Simulation summary

Compound	System	Theory	Remark	Defect-induced initial-state W 4f core-level shift for one atom 1.8 Å from the defect center [eV]	Defect-induced initial-state Zr 3d core-level shift for one atom 2.1 Å from the defect center [eV]	Defect-induced initial-state Zr 3d core-level shift for one atom 2.3 Å from the defect center [eV]	Defect-induced initial-state O 1s core-level shift for one atom 2.4 Å from the defect center [eV]	Defect-induced initial-state O 1s core-level shift for one atom 2.5 Å from the defect center [eV]	Defect-induced initial-state O 1s core-level shift for one atom 2.8 Å from the defect center [eV]
W(001)/orthorhombic Hf₀.₅Zr₀.₅O₂/W(001) stack	interstitial H (1.5 Å into the orthorhombic Hf0.5Zr0.5O2 from the electrode's outer plane that the polarization points away from; nearest its centre are H at 0.0 Å, W at 1.8 Å and Zr at 2.1 Å) in a stack	PBEsol on r2SCAN geometries	atoms' shifts narrowly missed their lab check; one small model of the interface	0.01	0.16	0.12	-0.02	-0.05	-0.02